Calculated properties

Crystal & Space group & Method & Result \\
\hline
orthorhombic AtO3H & P212121, No. 19 & r2SCAN+D4 & calculated least direct gap 3.22 eV \\
rutile palladium(IV) oxide & - & HSE06 with spin-orbit coupling & band gap by HSE06 with spin-orbit coupling 0.45 eV; inversion energy by HSE06 (negative if inverted) 0.54 eV; topological band gap by HSE06 0.00 eV \\
monoclinic NaAlS2 & Cc, No. 9 & r2SCAN & electronic permittivity 3.90 \\
rhombohedral LiTl2GaF6 & R-3m, No. 166 & HSE06 & calculated band gap 5.98 eV \\
MgGa2Si2O8 & Cmce & DD-r2SCANH with spin-orbit coupling & calculated band gap 7.03 eV \\
rhombohedral Na3Li3Te2F2 & R-3m, No. 166 & HSE06+D3 & volume 16.3 Å³ per atom \\
cubic Li2AgCd & Fm-3m, No. 225 & anisotropic Eliashberg theory in r2SCAN & superconducting temperature by anisotropic Eliashberg theory in r2SCAN 0.9 K \\
tetragonal AgAu4 & I4/m, No. 87 & anisotropic Eliashberg theory in PBEsol & superconducting temperature by anisotropic Eliashberg theory 0.0 K \\